Simulation summary

In-Zn-O in the amorphous phase (In:Zn at. ratio 5:1), H on metal at an O vacancy holding one H (charge +1) by LAK on r2SCAN geometries (remark: such values missed their lab check, which had only other elements; a learned potential made the glass; some sites include a lasting rearrangement of the glass) -> ²H quadrupole coupling constant magnitude C_Q averaged over the 4 sites where the ²H bonds to 1 In and 1 Zn 0.060 MHz
Mo (space group Im-3m), dissolved K by PBEsol on r2SCAN geometries (remark: the same calculation in r2SCAN missed its lab check on differences between solutes) -> equilibrium activation energy for diffusion by the vacancy mechanism, relative to its most stable site 3.83 eV
C on Ga's site with added H near the interface of Si3N4 on the polar faces of GaN, Si3N4/GaN interface 1, gallium-polar (0001) orientation of the GaN, 5.7 Å into the GaN by HSE06 (remark: one site in one model) -> net spin polarization N↑ − N↓ in charge state 0 0.00 Bohr magnetons
alpha-quartz SiO2, substitutional Zr on the Si site complexed with an O-site vacancy, total magnetic moment 0 μB for q = 0 and 1 μB for q = -1 by r2SCAN (remark: such energies were too low in their lab check) -> vertical photoionization energy for electron emission from charge state -1 1.81 eV, vertical photoluminescence energy for hole capture at charge -1 4.80 eV
the reaction Pt(MeCp)(CH3)3* → Pt(MeCp)(CH3)2* + CH3* on Pt(111) by harmonic transition-state theory on RPBE//rev-vdW-DF2 (remark: an adsorbate's ring lies on the surface, and has nearly left its metal; only an estimate, as no saddle converged) -> log10 of the reverse rate coefficient in s⁻¹ per surface site at 300 °C, for unit coverages of the reacting species -1.8
amorphous InGaZnO4 with 6.9 OH per nm², surface O atom (bonded to W of the adsorbate; accepting an H bond from O; 1.2 Å below the adsorbate-free surface's top heavy atom) beside the adsorbed product of the step O-H* + O-W(NtBu)2(NMe2)* → (O)2W(NtBu)2* + HNMe2 (earlier: W(NtBu)2(NMe2)2 binds at O-H and loses NMe2 as HNMe2), coverage 0.86 per nm² by r2SCAN on r2SCAN+rVV10 geometries (remark: one small patch, and a learned potential made the glass; the surface is metastable, as it has a lower form; the product may have lower forms) -> atoms-in-molecules (AIM) charge on O in the ground state -1.04 e, O Bader charge (core-hole state, incl. hole charge) -0.66 e
Al(C2H5)3Cl adsorbate on Al/Cu-terminated θ-phase CuAl2(101) by optB88-vdW//rev-vdW-DF2 (remark: the same calculation in rev-vdW-DF2 missed its lab check) -> formation energy referenced to solid Al and gas-phase CH4, HCl and H2 1.61 eV
the reaction Si2H6* → SiH3SiH2* + H* on Ru/Si-terminated CsCl-type RuSi(110) precovered with 6.2 CO per nm², 0.97 nm² cell by harmonic transition-state theory on RPBE//rev-vdW-DF2 (remark: an adsorbate has partly split; an adsorbed state may be short-lived; it may split as it lands; the saddle has no imaginary mode on a rigid slab; the reactant is unbound in this method, so this means little) -> log10 of the rate constant of the forward reaction in s⁻¹ at 200 °C 13.0, log10 of the rate constant of the forward reaction in s⁻¹ at 300 °C 13.1, log10 of the rate constant of the forward reaction in s⁻¹ at 400 °C 13.1
the aqueous conversion of [Sc(C3H2O4)(OH)(H2O)4] (pentagonal bipyramidal, singlet, ligand bound by 2 carboxyl O) to [Sc(C3H2O4)(OH)(H2O)3] (octahedral, singlet, ligand bound by 2 carboxyl O), balanced by liquid water; ligand, in any protonation state: malonate by ωB97M-V/SMD//B3LYP-D4 with 12 explicit outer waters and a learned potential's vibrations (remark: not checked against measurements; unsure by about 10 kJ/mol) -> Gibbs energy change under standard-state conditions at 25 °C 1.0 kJ/mol
In-Ga-O in the amorphous phase (In:Ga at. ratio 1:1), In atom (bonded to 6 O; 2.80 Å from the defect) at two interstitial H from a split H2 (charge 0; as one H on metal and a hydroxyl; the metals nearest to either H are In at 1.8 Å, Ga at 2.3 Å, In at 2.7 Å, In at 2.7 Å and In at 2.8 Å) by LAK on r2SCAN geometries (remark: such values missed their lab check, which had only other elements; a learned potential made the glass) -> QCC C_Q for In-115 113 MHz
cubic rocksalt (B1) ZnO doped with tin on 4.17% of the cation sites, charge-balanced by vacancies on 4.17% of the cation sites, fully relaxed, single Zn44Sn2O48 SQS by r2SCAN+rVV10 -> V per cation 19.42 Å3
Ge, substitutional B complexed with substitutional Bi, at the measured lattice, charge 0, atom: Bi with 1 B at 2.41 Å and 3 Ge at 2.70 Å, part of the defect by PBEsol ΔSCF on r2SCAN geometries (remark: such values missed their lab check, which had only other elements; one k-point can split like atoms by about 0.3 eV; the frozen core may make Bi's shifts too large) -> Bi 4f core-level binding energy shift relative to substitutional Bi on the Ge site in charge state +1 -0.21 eV
cyclopentadiene dehydrogenation (CpH* → (Cp)* + H*) on Ir(100) by optB88-vdW//rev-vdW-DF2 (remark: not checked against measurements) -> reaction energy at infinite separation of the adsorbed species -0.65 eV
bare Rh(111), band of the umbrella of CH3 bonded to two Rh (one mode per cell) at the reacting site after the step OMe* → O* + CH3* (earlier: OMe is adsorbed alone), 1.0 nm² cell by r2SCAN+rVV10 (remark: such values missed their lab check in r2SCAN+rVV10; the product may have lower forms) -> harmonic vibrational frequency 1271 cm⁻¹, harmonic frequency with H replaced by D 952 cm⁻¹
initially bare Al(100), then modified (added Cl: 12.6 per nm²), recoil ejection of AlCl from the surface, kick along the outward normal to the group fragment of 1 Al and 1 Cl as a whole with ligands that it shared with its neighbours, which has 4 Al-Al and 1 Cl-Al bonds to the surface and whose Al lies 3.74 Å below the highest atom, 1.27 nm² cell at 0 K, one trajectory after a recoil of 5.922 eV by r2SCAN molecular dynamics -> kinetic energy of the fragment of 1 Al and 1 Cl along the normal (at 113.7 fs) 1.79 eV, kinetic energy of the fragment of 1 Al and 1 Cl along the normal (at 135.8 fs) 1.42 eV, kinetic energy of the fragment of 1 Al and 1 Cl along the normal (at 161.96 fs) 0.93 eV, kinetic energy of the fragment of 1 Al and 1 Cl along the normal (at 200.39 fs) 0.44 eV, kinetic energy of the fragment of 1 Al and 1 Cl along the normal (at 247.09 fs) 0.29 eV
amorphous multicomponent oxide with In, Ga and Zn cations in a mole ratio of 1:4:1, Ga atom (bonded to 4 O at 1.82 to 1.88 Å) (the 3rd highest in coupling of 3 such), defect-free quenched configuration #3 by r2SCAN (remark: such values missed their lab check; a learned potential made the glass) -> C_Q (e²qQ/h) of ⁷¹Ga 11.9 MHz, quadrupolar asymmetry parameter η_Q 0.89
HfO2 (space group Pca21), N on O's site next to Ta on Hf's site, charge +1, spin 1/2, on the O site with 3 Hf at a mean 2.10 Å, about C1 symmetry, nucleus: O with 3 Hf at 2.03 to 2.16 Å, 2.68 Å from the atom with the most spin by HSE06 (remark: the electron may be partly the host's own) -> smallest-magnitude principal value of the ¹⁷O hyperfine tensor -5.49 MHz, oxygen-17 hyperfine interaction tensor eigenvalue with the middle absolute value -5.54 MHz, ¹⁷O principal hyperfine coupling constant (largest in magnitude) -24.7 MHz, core-polarization contribution to the ¹⁷O isotropic hyperfine coupling constant 5.09 MHz
aluminum nitride AlN, substitutional Ge on the Al site complexed with substitutional Ge on the Al site, -1 charge state, S = 1/2, symmetry close to Cs by DD-PBE0 on HSE06 geometries (remark: this charge is never the stable one) -> integrated spin density summed over all Al sites 0.13 electrons, integrated spin density summed over all Ge sites 0.37 electrons, integrated spin density summed over all N sites 0.49 electrons
amorphous multicomponent oxide with In, Ga and Zn cations in a mole ratio of 2:1:2, O atom (neighbours Ga at 1.93 Å (which has 5 O), Zn at 2.00 Å (4 O), In at 2.10 Å (5 O)), pristine structure from quench run 7, 1 eV line broadening, absolute energy scale set by the measured peak of ZnO by r2SCAN with a full core hole (remark: such values missed their lab check; a learned potential made the glass) -> O K-edge absorption onset at a cross section of 0.25 Mb 531.70 eV, spectral centroid E_c of the oxygen K-edge absorption in the range 528 to 548 eV 538.68 eV, E_peak (O K-edge XAS, peak 1 of 3) 534.1 eV, O K-edge XAS peak position (peak 2 of 3) 538.1 eV, photon energy at the 3rd of 3 O K-edge absorption maxima 540.4 eV
atomic H on Ni2Si(100) (δ phase, axes b < a < c, Ni-terminated) precovered with 2.9 PF3 per square nanometre, 1.05 nm² surface supercell by RPBE//rev-vdW-DF2 (remark: the same calculation in rev-vdW-DF2 missed its lab check on clean surfaces) -> formation energy w.r.t. H2 gas -0.20 eV, change in adsorption energy relative to the clean surface (positive = weaker binding) -0.02 eV
clean rutile SnO2(110) surface, C atom (in C3H9Si; bonded to 3 H and Si; C-Si 1.88 Å) of reacted SiMe3Cl (split into C3H9Si (on O) and Cl (on Sn)), areal coverage of 0.78 per square nanometer by PBEsol ΔSCF on r2SCAN+rVV10 geometries (remark: not checked against measurements; other products may be lower) -> C 1s XPS chemical shift vs. C bonded to 3 H and one Si in gas-phase TMCS -0.21 eV
gallium phosphide GaP, substitutional O on the P site complexed with a Ga-site vacancy, charge -1, spin 1/2, about C1 symmetry, nucleus: O with 3 Ga at 1.99 Å, part of the defect, 4.23 Å from the atom with the most spin by PBEsol on HSE06 geometries -> ¹⁷O isotropic hyperfine coupling constant 0.05 MHz, electron–nuclear dipolar coupling constant T for ¹⁷O (A∥ = A_iso + 2T) -0.32 MHz, ¹⁷O NQCC 7.24 MHz, integrated spin magnetization in the atom's Voronoi volume 0.003 electrons
W self-diffusion along the Σ3 (112)[1-10] symmetric tilt grain boundary in bcc W by PBEsol (remark: the same calculation in r2SCAN missed its lab check) -> [1-10] diffusion activation energy, migration plus any defect formation 4.69 eV, [11-1] diffusion activation energy, migration plus any defect formation 4.45 eV, minimum activation energy over directions, referenced to bulk diffusion -0.69 eV
hexagonal La2O3, substitutional Al on the La site complexed with substitutional Ge on the La site, charge 0, spin 1/2, about C1 symmetry, nucleus: Ge with 3 O at 1.80 to 1.83 Å, part of the defect and with the most spin by PBEsol on HSE06 geometries (remark: this charge is never the stable one; the isotropic part lacks core polarization) -> ⁷³Ge isotropic HF parameter a -524 MHz, ⁷³Ge dipolar hyperfine constant T (A∥ = a_iso + 2T) -16.1 MHz
aqueous cleavage of the Si-O bond of Si(OH)3-OPO(OH)2 (a cluster model of phosphosilicate glass) by HF with HCl, 3 additional explicit water molecules, 1 M preassociated etchant, alternative associative pathway, not the lowest path found by ωB97M-V/C-PCM//B3LYP-D4 (remark: this method missed its lab check) -> ΔG‡ at 25 °C (maximum rise in G from the reactants or any prior minimum) 52.3 kJ/mol
hydrogenated amorphous silicon carbide (a-SiC:H, 42 at.% H, Si40C44H60 cell), reaction Si-C + H2S → Si-SH + H-C of one molecule with one Si-C bond, single typical site, bond length 1.9 Å, first shell of target Si: 4 C, of leaving C: 2 H and 2 Si, angles to the bond at C: 106°, 108°, 109° by PBE0-D3(BJ) on r2SCAN+rVV10 geometries (remark: the same calculation in r2SCAN+rVV10 missed its lab check on reaction energies; the glass is a bond-switching model) -> energy change on reaction, starting from the free gas and the gas-free glass (negative when favoured) 2.04 eV
Zn2SnO4 (P4122) with 12.5% of the Zn sites occupied by Si (3.1×10²¹ cm⁻³), periodically repeated neutral dopants, site with 4 O neighbors and point symmetry 1, r2SCAN lattice constants of the pristine host, no SOC by LAK on r2SCAN geometries (remark: not checked against measurements; the host is distorted throughout the cell; the valence band edge is ill-defined) -> valence band edge shift due to doping (lowest split component) -0.498 eV, Bloch spectral weight of the lowest level of the split VBM 10 %, E_v(doped) − E_v(undoped) for the second-lowest sublevel of the split edge 0.007 eV, spectral weight w of the second-lowest-lying state split from the VB edge 18 %, doping-induced shift of the third-lowest split valence band edge level 0.156 eV, percentage spectral weight of the third-lowest split VBM level 28 %
ruthenium (10-10) surface, bare before adsorption, with 17.4 × 10¹⁴ F atoms/cm² adsorbed, removal of one surface atom as RuF5(g), surface unit cell of 0.92 nm² by RPBE//r2SCAN+rVV10 (remark: not checked against measurements; a rebuilt layer, which a real surface needn't reach; an upper bound; its electronic state is in doubt; r2SCAN+rVV10's magnetism here may be an artefact) -> ΔE_removal at the most favorable site found, with any ligands drawn from the surface 0.08 eV
Au-Al compound AuAl2 (space group Fm-3m), substitutional Bi on the Al site by RPBE on r2SCAN geometries (remark: not checked against measurements) -> solution energy of Bi relative to bulk Bi and bulk Al 1.93 eV
bromellite (BeO), substitutional Fe on the Be site by HSE06 (remark: this method missed its lab check on levels) -> zero-phonon line energy E_ZPL for capture of an electron by the defect with charge +1 6.17 eV, Franck–Condon relaxation energy on electron trapping by the +1 charge state 1.07 eV, mean energy of the phonons coupled to electron capture by a center of charge +1 113 meV, lower bound to the Huang-Rhys S factor for electron capture at a centre in charge state +1 9.5, classical barrier for nonradiative electron capture in the +1 charge state 6.05 eV, luminescence peak if a centre of charge +1 captures an electron radiatively 5.09 eV
amorphous multicomponent oxide with In, Ga and Zn cations in a mole ratio of 5:1:3, Ga atom (with a share of the trapped electrons; neighbours O at 1.81, 1.86 and 1.89 Å; nearest metal In at 2.66 Å; 2.52 Å from the defect) at an O vacancy holding one H (charge -1; as H on metal; the missing O was bonded to 1 In, 1 Ga and 1 Zn; nearest metals Zn at 1.5 Å, In at 2.1 Å, Ga at 2.5 Å, Zn at 3.3 Å and Zn at 3.4 Å) by LAK on r2SCAN geometries (remark: such values missed their lab check; a learned potential made the glass; it may ionize in a larger cell; metals trap two of the electrons, and in HSE06 such forms are almost never as stable as charge +1) -> C_Q (e²qQ/h) of ⁷¹Ga -14.1 MHz, quadrupolar asymmetry parameter η_Q 0.80
reaction Mo(N(CH3)2)4* → Mo(CH3NCH2)(N(CH3)2)3* + H* on Si-terminated tetragonal MoSi2(112) precovered with 6.1 Cl per nm², 1.65 nm² surface supercell by optB88-vdW//rev-vdW-DF2 (remark: the same calculation in rev-vdW-DF2 missed its lab check on clean surfaces' barriers; the surface itself rearranges; the layer rearranges into a higher form than its reference, and a lower one may exist; the search may have missed a lower arrangement of the layer; may include a further rebuilding of the surface; it binds differently on the clean surface) -> TS energy shift, covered minus clean surface, gas-referenced 1.23 eV